Simulation summary

GFN1-xTB (tight binding) run on Ge2Si (C2/m), (001) biaxial strain, ε = -0.5% finished: strain energy per atom = 0.479 meV/atom, average in-plane stress (tensile positive) = -0.652 GPa
MACE-MPA-0+D3(BJ) (machine-learned potential) run on ScTaO4 (Cmc2_1), uniaxially strained by +1.2% along [100] finished: strain energy per atom = 0.953 meV/atom, uniaxial stress (+ tensile, − compressive) = 2.018 GPa
PET-OMAD-S (machine-learned potential) run on SnGe4SSe4 (C2/m), +0.5% biaxial strain in the (001) plane finished: strain energy per atom = 0.354 meV/atom, average in-plane stress (tensile positive) = 0.495 GPa
PBEsol+D3(BJ) run on β-GaS (P6_3/mmc), under biaxial strain of +3% in the (0001) plane, other dimensions fixed finished: strain energy per atom = 15.62 meV/atom, average in-plane stress (tensile positive) = 4.023 GPa
PET-OMat-S (machine-learned potential) run on TiSiO4 (Cmmm), (001) biaxial strain, ε = +1% finished: strain energy per atom = 2.355 meV/atom, average in-plane stress (tensile positive) = 3.988 GPa
PET-OMat-S (machine-learned potential) run on In4PAs2Sb (Pmm2), (001) biaxial strain, ε = -1.2% finished: strain energy per atom = 1.849 meV/atom, average in-plane stress (tensile positive) = -0.805 GPa
PET-OMAD-S (machine-learned potential) run on Ti8C5 (R-3m), uniaxially strained by +1.5% along [0001] finished: strain energy per atom = 2.289 meV/atom, uniaxial stress (+ tensile, − compressive) = 4.002 GPa
PBE run on MnTe2 (Pa-3), (110) biaxial strain, ε = +3% (remark: doubtful) finished: strain energy per atom = 10.85 meV/atom
PBEsol run on Zn5S4Te (I-4m2), (001) biaxial strain, ε = +1% finished: strain energy per atom = 0.952 meV/atom, average in-plane stress (tensile positive) = 0.830 GPa
rigid-ion Morse (force field) run on MgZnGe2O6 (R3), uniaxially strained by -1.2% along [11-20] finished: strain energy per atom = 1.327 meV/atom, uniaxial stress (+ tensile, − compressive) = -3.634 GPa
PBE run on B5N2P3 (Imm2), (010) biaxial strain, ε = +3% finished: strain energy per atom = 24.57 meV/atom, average in-plane stress (tensile positive) = 13.86 GPa
LDA run on alpha-SnO, (001) biaxial strain, ε = -1.5% (remark: doubtful: it includes the strain energy of another functional's geometry) finished: strain energy per atom = -7.269 meV/atom